Simulation summary

TlSe-type In0.5Ga0.5Se (1 0 0) surface, 12.1 Å thick layer | r2SCAN+D3(BJ)-ATM | calculated band gap: 0.0 eV